Formula & Space group & Case & Method & Remark & Result \\
\hline
rutile germania & P42/mnm, tetragonal & vacancy on the Ge sublattice neighboring H in an interstitial position, charge -2, spin 1/2, about Cs symmetry, nucleus: Ge with 6 O at 1.86 to 1.92 Å, 1.92 Å from the atom with the most spin & DD-PBE0 on HSE06 geometries & the isotropic part lacks core polarization & a_iso(⁷³Ge) 10.4 MHz; anisotropic ⁷³Ge hyperfine coupling constant b (A∥ = a + 2b) 0.27 MHz \\
methylated amorphous SiO2 as a model for SiOCH, with 2.8 Si–CH3 nm⁻² and 1.4 OH nm⁻² & - & tricarbonyl(1,3-cyclohexadiene)ruthenium adsorbed on a full inhibitor layer of acetic acid (bound by AcOH + OH* → C2H3O2* + H2O; 0.7 per nm²), 10 Pa gas pressure, 1.45 nm² cell & transition-state theory on ωB97M-V//r2SCAN+rVV10 & not checked against measurements; one patch of a glass that a learned potential made; the slab may have a lower form; with estimated vibrations & common logarithm of the fraction of sites occupied by the intact molecule at equilibrium at 250 °C, disregarding reactions -8.9 \\
antipolar o-HfO2 (Pbca) with 3.12% of cation sites occupied by Sc and 3.12% by Ta & - & fully relaxed Hf30ScTaO64 supercell, one special quasi-random structure & r2SCAN+rVV10 & - & effective coordination number of scandium 6.8; mean bond length at Sc sites 2.165 Å; effective coordination number of hafnium 6.8; mean bond length at Hf sites 2.133 Å; effective coordination number of tantalum 6.8; mean bond length at Ta sites 2.050 Å \\
the Σ43 (335)[1-10] symmetric tilt grain boundary in diamond-cubic Ge & - & - & r2SCAN meta-GGA & not checked against measurements & Griffith work of fracture of the perfect crystal on the boundary planes 2.37 J m⁻² \\
gas-phase dissociative electron attachment e⁻ + ZnMe(StBu) → ZnMe + StBu⁻ & - & - & B2GP-PLYP-D3(BJ)//ωB97X-D3(BJ) & not checked against measurements & minimum energy thermochemically required for the reaction at 0 K 1.50 eV \\
free pair of neutral tellurium and lutetium atoms & - & ΔE = E_pair − ΣE_atom, lowest electronic state identified & scalar-relativistic LDA & not checked against measurements & interatomic potential energy U(r) at r = 0.9 Å 436.8 eV; interatomic potential energy U(r) at r = 1 Å 278.6 eV; interatomic potential energy U(r) at r = 1.1 Å 181.5 eV; interatomic potential energy U(r) at r = 1.2 Å 119.5 eV; interatomic potential energy U(r) at r = 1.3 Å 78.89 eV; interatomic potential energy U(r) at r = 1.4 Å 52.07 eV \\
amorphous InGaZnO4 with a low mass density of 5.24 g cm⁻³ & - & Zn atom (bonded to 3 O; 3.71 Å from the defect) at an O vacancy (charge +2; the missing O was bonded to 1 In and 2 Ga; nearest metals Ga at 1.9 Å, Ga at 2.2 Å, In at 2.7 Å, Ga at 3.2 Å and Zn at 3.5 Å) & r2SCAN meta-GGA & not checked against measurements; a learned potential made the glass; without the cell's charged background, about 0.2 eV higher per unit of positive charge; with the core hole its sign may differ & initial-state Zn 1s core-level binding energy shift relative to the Zn average in the defect-free film 0.74 eV; initial-state Zn 1s core-level binding energy shift relative to the same atom in the defect-free structure 0.08 eV \\
hexagonal Laves phase zirconium dialuminide & - & - & optB88-vdW//rev-vdW-DF2 & not checked against measurements & temperature-dependent free energy of formation evaluated at 200 °C in the harmonic approximation -0.502 eV/atom; temperature-dependent free energy of formation evaluated at 300 °C in the harmonic approximation -0.495 eV/atom; temperature-dependent free energy of formation evaluated at 400 °C in the harmonic approximation -0.488 eV/atom \\
Mo-site Sb in free-standing 2H-MoTe2 single layer & - & - & HSE06 hybrid DFT & such values missed their lab check & ε(-/0) − E_v 0.88 eV; E_c − ε(-/0) 0.69 eV; (0/-1) charge transition level relative to the vacuum level -4.33 eV \\
dissociation of adsorbed SiH2I into SiHI* and H* on Si-terminated TaSi2(10-12) & - & - & r2SCAN+rVV10//rev-vdW-DF2 & not checked against measurements & ΔE_r (each adsorbed species calculated separately) -0.39 eV \\
homogeneous gas reaction Hf(CH3O)4 + H → Hf(CH3O)3(HCHO) + H2 (abstraction by H) & - & - & ωB97M-V//ωB97X-D3(BJ) & - & Eckart tunnelling factor κ at 100 °C for the highest TS 3.2; Eckart tunnelling factor κ at 200 °C for the highest TS 2; Eckart tunnelling factor κ at 300 °C for the highest TS 1.6; Eckart tunnelling factor κ at 400 °C for the highest TS 1.4 \\
perfect crystal of bcc Mo & - & T = 0 K, pulled ⊥ (114), fixed transverse lattice, no shear, minimal cell (no slip possible), σ > 0 in tension & DFT (PBEsol) & - & axial stress at an applied strain of 31.5% 42.4 GPa; axial stress at an applied strain of 33% 42.3 GPa; axial stress at an applied strain of 36% 42.3 GPa; axial stress at an applied strain of 39% 42.2 GPa \\